Computed values

La2MgGa3 (Fmmm)
functional: r²SCAN
mean Bader basin volume (La): 25.5 Å³
mean Bader basin volume (Mg): 9.9 Å³
mean Bader basin volume (Ga): 29.5 Å³

Mg3CdTe4 (P-43m)
functional: r2SCAN+rVV10
mean Bader basin volume (Mg): 7.6 Å³
mean Bader basin volume (Cd): 24.5 Å³
mean Bader basin volume (Te): 55.5 Å³

BaCrV2O8 (P-3m1)
functional: r2SCAN+U
mean Bader basin volume (Ba): 24.2 Å³
mean Bader basin volume (Cr): 6.6 Å³
mean Bader basin volume (V): 7.7 Å³
mean Bader basin volume (O): 16.3 Å³

Pd2SnP (Pnma)
functional: r²SCAN
mean Bader basin volume (Pd): 17.2 Å³
mean Bader basin volume (Sn): 21.1 Å³
mean Bader basin volume (P): 15.6 Å³

Ga2Sn2Se5 (Pna21)
functional: r2SCAN+rVV10
mean Bader basin volume (Ga): 14.3 Å³
mean Bader basin volume (Sn): 26.5 Å³
mean Bader basin volume (Se): 31.5 Å³

Tl2PuO2F4 (C2/m)
functional: r2SCAN+U
mean Bader basin volume (Tl): 27.8 Å³
mean Bader basin volume (Pu): 14.3 Å³
mean Bader basin volume (O): 15.5 Å³
mean Bader basin volume (F): 14.8 Å³

Rb3LaSm2S6 (C2/m)
functional: r2SCAN+rVV10
mean Bader basin volume (Rb): 27.9 Å³
mean Bader basin volume (La): 21.3 Å³
mean Bader basin volume (Sm): 18.1 Å³
mean Bader basin volume (S): 34.3 Å³

ScMgAl4 (F-43m)
functional: r²SCAN
mean Bader basin volume (Sc): 13.1 Å³
mean Bader basin volume (Mg): 6.8 Å³
mean Bader basin volume (Al): 22.3 Å³